First-principles data

clean W(110), reaction HfCl4 → HfCl3* + Cl* at a full inhibitor layer of butanethiol (bound by BuSH → C4H9* + S* + ½ H2; 2.7 per nm²), less one molecule per cell,, 1.48 nm² of surface per supercell; optB88-vdW//r2SCAN+rVV10 (remark: not checked against measurements; an unconfirmed saddle); transition-state energy (relative to the separated reactants) -2.08 eV; shift of the transition-state energy by the inhibitor (inhibited less uninhibited surface, each at its best site) 0.36 eV
amorphous 5:1:6 indium-gallium-zinc oxide, O atom (of those within 4 Å) whose 1s level changes most at interstitial H (charge -1); LAK ΔSCF on r2SCAN geometries (remark: not checked against measurements; a learned potential made the glass; some sites include a lasting rearrangement of the glass; most sites probably have a lower form); scatter (1σ) of the core-level O 1s binding-energy shift (over 16 sites) 0.39 eV
amorphous Al2O3, one He atom, at one cell's bottleneck, in a ring of 4 Al and 4 O atoms, centred 1.82 Å from the nearest atom of the undisturbed glass, closest contact He to O 1.96 Å; PBE0-D3(BJ) on r2SCAN+rVV10 geometries (remark: not checked against measurements; a learned potential made the glass); barrier to permeation (highest point of the easiest path through the glass, relative to the free gas) 1.94 eV; barrier to diffusion (highest point of the easiest path through the glass, relative to the lowest site) 1.89 eV
monoclinic ZrO2, fluorine–hydrogen complex (F_O–H_i), charge +1, spin 1/2, on the O site with 3 Zr at a mean 2.09 Å, about C1 symmetry, nucleus: Zr with 6 O at 2.11 to 2.21 Å and 1 F at 2.23 Å, with the most spin; HSE06 (remark: not checked against measurements; this charge is never the stable one); quadrupole coupling eQVzz/h of ⁹¹Zr -28.8 MHz; field-gradient asymmetry η 0.55
a-In-Ga-O (cation ratio In:Ga = 1:5), Ga atom (bonded to 4 O; 3.67 Å from the defect) at an O vacancy holding one H (charge -1; as H on metal; the missing O was bonded to 1 In and 2 Ga; nearest metals Ga at 1.9 Å, In at 2.0 Å, Ga at 2.4 Å, Ga at 3.4 Å and Ga at 3.6 Å); r2SCAN (remark: such values missed their lab check; a learned potential made the glass; metals trap two of the electrons, and in HSE06 such forms are almost never as stable as charge +1); quadrupole coupling C_Q of ⁷¹Ga -15.1 MHz; field-gradient asymmetry η 0.85
monoclinic HfO2 (P21/c), rhenium dopant on a hafnium site (Re_Hf), spin magnetic moments of 2 and 3 μB in charge states +1 and 0, respectively; r2SCAN + one-dimensional multiphonon theory with HSE06 coupling (remark: a lower electronic state was found; the host also self-traps holes; from an extrapolated curve; depends on where the coupling is taken; such values missed their lab check badly, and real capture can be far faster); direct multiphonon capture cross-section at 300 K (hole capture at charge 0) 1.7e-18 cm²
clean Mo(110), C atom (bonded to H and 2 C, and to Mo of the surface; one of 2 alike) of intact adsorbed RuCp2, adsorbate coverage of 0.89 per nm²; PBEsol ΔSCF on r2SCAN+rVV10 geometries (remark: not checked against measurements; partly dissociated, with a bond stretched by over 18%); core-level C 1s binding-energy shift (relative to C bonded to H, 2 C and Ru in gaseous RuCp2, after adding the adsorbate-free surface's work function) -1.52 eV
alpha-cristobalite SiO2 (101) surface carrying 4.9 × 10¹⁴ single silanols/cm², band of the O-H stretch of weakly hydrogen-bonded OH bonded to Si (2 modes per cell) at the reacting site after the step O-H* + Si(nPr)Cl3 → O-SiCl3* + C3H8, computational cell 1.6 nm² in area; r2SCAN+rVV10 (remark: such values missed their lab check in r2SCAN+rVV10; the product may have lower forms); harmonic wavenumber (intensity-weighted mean) 3755 cm-1; harmonic wavenumber with D in place of H 2736 cm-1
Si(100)-(2×1) with two H per dimer, one on each dimer atom, reaction Si-H* + MoO2Cl2 → Si-Cl* + MoHO2Cl at a full inhibitor layer of butylphosphonic acid (bound by BuPO3H2 + H* → PC4H10O3* + H2; 5.1 per nm²), lateral cell area 1.18 nm², under 10 Pa of gas; transition-state theory on HSE06-D3(BJ)//r2SCAN+rVV10 (remark: not checked against measurements; a higher saddle may lie on the way; from a constrained structure, not a true saddle; the true top may be higher; with estimated vibrations); log10 of the net rate per site in s⁻¹, ignoring competing reactions (250 °C) -17.9; log10 of the net rate per site in s⁻¹, ignoring competing reactions (400 °C) -14.0; log10 of the net rate per site in s⁻¹, ignoring competing reactions (550 °C) -11.5
reaction TiCp2* + H* → Ti(Cp)* + CpH* on Si-terminated C54-TiSi2(111); harmonic transition-state theory on r2SCAN+rVV10//rev-vdW-DF2 (remark: the same calculation in rev-vdW-DF2 missed its lab check on barriers; the saddle is only one stage's, and another may be higher; DFT didn't follow the whole path); log10 of the forward rate constant in s⁻¹ (200 °C, per site at unit coverages) -7.4; log10 of the forward rate constant in s⁻¹ (300 °C, per site at unit coverages) -4.0; log10 of the forward rate constant in s⁻¹ (400 °C, per site at unit coverages) -1.7; log10 of the backward rate constant in s⁻¹ (300 °C, per site at unit coverages) -6.1
InGaZnO4 (amorphous), O atom (of a hydroxyl; neighbours In at 2.23 Å (which has 5 O), In at 2.31 Å (6 O), In at 2.34 Å (3 O); H at 0.977 Å; 0.98 Å from the defect) at interstitial H (charge -1; as a hydroxyl; nearest metals In at 2.5 Å, In at 2.5 Å, In at 2.6 Å, Zn at 2.9 Å and Ga at 3.1 Å); r2SCAN ΔSCF (remark: a learned potential made the glass; metals trap two of the electrons, and in HSE06 such forms are almost never as stable as charge +1; includes a lasting rearrangement of the glass; without the cell's charged background, about 0.2 eV higher per unit of positive charge); core-level O 1s binding-energy shift (relative to its element's mean in the defect-free film) 1.90 eV
bare, unpassivated (110) RuAl, C atom (in C2H5; bonded to 2 H and C, and to 2 Ru of the surface; one of 2 alike) of reacted GaEt3 (split into C2H5Ga (on Al and Ru) and 2 × C2H5 (on Ru)), adsorbate coverage of 1.00 per nm²; PBEsol ΔSCF on r2SCAN+rVV10 geometries (remark: its lab check passed, but had no case like this; other products may be lower); core-level C 1s binding energy (from the Fermi level, calibrated to one measured line) 284.90 eV
vanadium on Se's site in free-standing monolayer 2H-WSe2; rev-vdW-DF2 (remark: not checked against measurements); formation energy when neutral (from bcc V and solid Se) 4.06 eV
4H-SiC(0001), with one OH on each top Si atom, surface O atom (bonded to Si, and to Si of the adsorbate; 0.1 Å above the adsorbate-free surface's top heavy atom) beside the adsorbed product of the step O-H* + SiMe3(NMe2) → O-SiMe3* + HNMe2, coverage 1.02 per nm²; PBEsol ΔSCF on r2SCAN+rVV10 geometries (remark: its lab check passed, but had no case like this; an idealized termination; the product may have lower forms); core-level O 1s binding energy (from the vacuum level of the adsorbate-free surface, calibrated to one measured line) 536.18 eV
Si-O hydrolysis step in the dissolution of borosilicate glass by liquid water (cluster model Si(OH)3-OB(OH)2), 3 additional explicit water molecules, pure water, associative mechanism; LC-ωPBE-D3(BJ)/SMD//B3LYP-D4 (remark: this method missed its lab check); Gibbs energy barrier at 25 °C (largest rise from the reactants or any minimum reached first) 76.9 kJ/mol; log10 of the Eyring rate per bond in s⁻¹ (25 °C, in pure water) -0.7
atomic Cl adsorbed on the clean InAs(110) surface, 0.64 adsorbates per nm²; rev-vdW-DF2//r2SCAN+rVV10 (remark: the same calculation in r2SCAN+rVV10 missed its lab check; a self-trapped state could be lower; the gap nearly closes, so it's sensitive to the cell and method); adsorption energy (negative if bound) -2.56 eV; adsorption energy (against half a free Cl2 molecule) -1.14 eV
ZnTe (zinc telluride), chlorine at an interstitial site (Cl_i); DD-RSH-CAM (remark: a lower state may be missing; this method missed its lab check); highest stable charge 1 e; lowest stable charge -1 e
Al(CH3)2Cl2/RhAl(110) with mixed Al/Rh termination; optB88-vdW//rev-vdW-DF2 (remark: the same calculation in rev-vdW-DF2 missed its lab check); formation energy (against Al(s), CH4(g), HCl(g) and H2(g)) -2.65 eV
fluorite-type CoSi2 (Fm-3m), gold dopant on a cobalt site (Au_Co); RPBE (remark: not checked against measurements); isotropic principal value of the elastic dipole (positive if it expands the crystal) 13.3 eV
Ti-Al compound TiAl3 (I4/mmm), V_Ti–Cl complex, Cl coordination: 3 Ti + 9 Al, one Al shifted from Al site to Ti site, includes vacancy creation, Cl source: HCl (H2 evolved), reference for removed Ti: pure element; r2SCAN+rVV10 on rescaled r2SCAN geometries (remark: not checked against measurements); solution energy (without zero-point energy) 3.91 eV; solution energy (with zero-point energy from r2SCAN) 3.90 eV
the reaction Ni(iPr-amd)2* → Ni(CH3CH(CH3)NC(CH2)NCH(CH3)CH3)(iPr-amd)* + H* on Ni/Si-terminated NiSi(111) precovered with 2.6 H per nm², 1.54 nm² cell, iPr-amd: N,N'-diisopropylacetamidinate; harmonic transition-state theory on r2SCAN+rVV10//rev-vdW-DF2 (remark: the same calculation in rev-vdW-DF2 missed its lab check on clean surfaces' barriers; the layer rearranges into a higher form than its reference, and a lower one may exist; may be too fast, as any rise to the separated fragments isn't counted); log10 of the reaction probability per collision from the gas (300 °C, if the layer doesn't block it) 0.0
the gas-phase protolysis MoCl5 + HCOOH → Mo(HCOO)Cl4 + HCl; PBE0-D3(BJ)//ωB97X-D3(BJ) (ωB97X-V for some structures) (remark: the same calculation in ωB97M-V missed its lab check on transition metals' reaction enthalpies); reaction enthalpy at 298 K 0.2 kJ/mol
CH3OH(a) → CH2OH(a) + H(a) on the Al-terminated (110) face of Al3Ta; harmonic transition-state theory on optB88-vdW//rev-vdW-DF2 (remark: the same calculation in rev-vdW-DF2 missed its lab check on barriers); log10 of the forward rate constant in s⁻¹ (200 °C) -4.1; log10 of the forward rate constant in s⁻¹ (300 °C) -1.3; log10 of the forward rate constant in s⁻¹ (400 °C) 0.7; log10 of the reaction probability per collision from the gas (300 °C) -11.2
an isolated pair of neutral H and Sc atoms, lowest electronic state found, head-on collision, by centre-of-mass energy; scalar-relativistic LDA (remark: not checked against measurements); distance of closest approach (at 1 eV) 1.141 Å; distance of closest approach (at 3 eV) 1.049 Å; distance of closest approach (at 10 eV) 0.862 Å; distance of closest approach (at 30 eV) 0.649 Å; distance of closest approach (at 100 eV) 0.4395 Å; distance of closest approach (at 300 eV) 0.2753 Å
wurtzite AlN with 8.33% Zn and 8.33% Si on the cation sublattice, (0001) growth plane, +3% biaxial strain, disorder represented by a single quasi-random Al40Zn4Si4N48 supercell; r2SCAN+rVV10; mean Born effective charge of Al (perpendicular to c) 2.57 e; mean Born effective charge of Al (along c) 2.75 e; mean Born effective charge of Zn (perpendicular to c) 1.82 e; mean Born effective charge of Zn (along c) 1.93 e; mean Born effective charge of Si (perpendicular to c) 3.09 e; mean Born effective charge of Si (along c) 3.36 e
amorphous 1:1:4 indium-gallium-zinc oxide, Zn atom (bonded to 4 O; to 5 O without the defect; 2.70 Å from the defect) at an O vacancy (charge +2; the missing O was bonded to 1 In and 3 Zn; nearest metals In at 1.6 Å, Zn at 2.5 Å, Zn at 2.5 Å, Zn at 2.7 Å and Ga at 3.0 Å); HSE06 on r2SCAN geometries (remark: such values missed their lab check; a learned potential made the glass); quadrupole coupling C_Q of ⁶⁷Zn 24.1 MHz
isolated neutral Ga–Hf atom pair, lowest electronic state found, classical scattering, repulsive part of the potential, vs. center-of-mass energy; scalar-relativistic MP2 (remark: not checked against measurements); momentum-transfer cross section (at 100 eV) 4.44 Å²
the reaction NbBr5(g) + 13/12 Si3H8(g) → NbSi2(s) + 5/4 SiBr4(g) + 13/3 H2(g); CCSD(T) with measured sublimation enthalpies and rev-vdW-DF2's formation energy of the solid; reaction enthalpy at 298 K -3.49 eV
tetragonal (P42/nmc) ZrO2 with Cr on 18.8% of the cation sites and compensating vacancies on 4.69% of the O sites, stress-free, one quasi-random Zr26Cr6O61 cell; HSE06 (remark: the same calculation in r2SCAN+rVV10 missed its lab check; the tetragonal cell is distorted, and is tetragonal only on average); mean static permittivity (at fixed strain) 30.7; lowest principal static permittivity (at fixed strain) 22.8; middle principal static permittivity (at fixed strain) 26.4; highest principal static permittivity (at fixed strain) 42.7
reaction [Y(H2O)8]³⁺ + HPO4²⁻ ⇌ [Y(HPO4)(H2O)7]⁺ + H2O in aqueous solution, ligand, in any protonation state: phosphate; PBE0-D3(BJ)/SMD//B3LYP-D4 with 12 explicit outer waters (remark: the same calculation in ωB97M-V/SMD missed its lab check; the method's mean absolute error on like measurements is 2.2 log units); log10 of the binding constant at 25 °C 9.3
Al2O3 on (0001) Al0.25Ga0.75N, O vacancy (charge 0; 3.9 Å into the amorphous Al2O3 from the interface at the N face (000-1) of Al0.25Ga0.75N; nearest its centre are Al at 1.8 Å, Al at 2.0 Å and Al at 2.1 Å) in a stack; PBEsol on HSE06 geometries (remark: atoms' shifts narrowly missed their lab check; one small model of the interface; the glass has partly ordered); initial-state Al 2p binding-energy shift caused by the defect (one atom 1.8 Å from the defect's centre) -0.05 eV; initial-state Al 2p binding-energy shift caused by the defect (one atom 2.0 Å from the defect's centre) 0.14 eV; initial-state Al 2p binding-energy shift caused by the defect (one atom 2.1 Å from the defect's centre) -0.07 eV; initial-state Al 2p binding-energy shift caused by the defect (one atom 2.2 Å from the defect's centre) -0.06 eV; initial-state O 1s binding-energy shift caused by the defect (one atom 2.4 Å from the defect's centre) 0.19 eV; initial-state O 1s binding-energy shift caused by the defect (one atom 2.5 Å from the defect's centre) 0.24 eV
a-In-Ga-O (cation ratio In:Ga = 1:1), O atom (bonded to 2 In and 1 Ga; to 3 In and 1 Ga without the defect; 1.46 Å from the defect) at interstitial H (charge +1; as a hydroxyl; nearest metals Ga at 2.4 Å, In at 2.7 Å, Ga at 2.8 Å, In at 2.9 Å and In at 3.1 Å); LAK on r2SCAN geometries (remark: such values missed their lab check; a learned potential made the glass; includes a lasting rearrangement of the glass); quadrupole coupling C_Q of ¹⁷O 2.33 MHz